DFT (LDA) predicts that a (001) rs-MgO/rs-BeO SL (3 and 1 cation planes in turn, stress-free, space group Pmc21, pseudocubic axes a ≤ b, single domain at 0 K and fixed strain) (remark: not checked against measurements; functionals give different space groups; r2SCAN+rVV10 misses the rise in permittivity seen in real (Be,Mg)O films) has an ε$_r$ (E ⊥ layers, between ±1 MV/cm) of 33.9, an out-of-plane polarisation induced by a field of 1 MV/cm of 2.91 μC/cm2 and a stored energy density U at 1 MV/cm along the stacking direction of 1.43 J/cm³.